DFT results

TaCl5 adsorbed on Ir(111), with a quarter layer of O in fcc hollows (2×2), coverage 0.98 per nm², intact / r2SCAN+rVV10 (remark: at best metastable, as a reacted form is lower in r2SCAN+rVV10; a bond of the surface opens) / shortest bond from adsorbate Cl to surface Ir 2.38 angstrom / shortest bond from adsorbate Ta to surface O 1.81 angstrom / largest change in Ta-Cl bond length on adsorption 0.390 angstrom